Calculated properties

[ωB97M-V/SMD//B3LYP-D4] the third transition state in the aqueous cleavage of the Ge-H bond of GeH(GeH3)(OH)-H (a cluster model of germanium) by F⁻, 3 further explicit waters, etchant at 1 mol/L, associative path; at this point: H transfer: intrinsic atomic orbital charge on the central Ge = 1.06 e, intrinsic atomic orbital charge on the leaving H = -0.47 e
[ωB97M-V/SMD//B3LYP-D4] intermediate in the aqueous cleavage of the Ge-F bond of [GeF5-F]²⁻ by water (helped by HF), 3 further explicit waters, etchant at 1 mol/L, dissociative path; at this point: with the bond broken and nothing in its place (remark: continuum solvation is poor at so high a charge): intrinsic atomic orbital charge on the central Ge = 1.98 e, intrinsic atomic orbital charge on the leaving F = -0.61 e
[ωB97M-V/SMD//B3LYP-D4] second transition state in the aqueous cleavage of the Ge-Ge bond of Ge(GeH3)2(OH)-GeH3 (a cluster model of germanium) by HF2⁻, 3 further explicit waters, etchant at 1 mol/L, direct path with no adduct; at this point: 3 H transfers: intrinsic atomic orbital charge on the central Ge = 0.93 e, intrinsic atomic orbital charge on the leaving Ge = -0.08 e
[ωB97M-V/SMD//B3LYP-D4] second intermediate in the aqueous cleavage of the Ge-Si bond of Ge(OSiH3)(SiH3)2-SiH3 (a cluster model of SiGe under its native oxide) by OH⁻, 3 further explicit waters, etchant at 1 mol/L, associative path; at this point: with the bond broken and a new group on the center: intrinsic atomic orbital charge on the central Ge = 0.81 e, intrinsic atomic orbital charge on the leaving Si = -0.27 e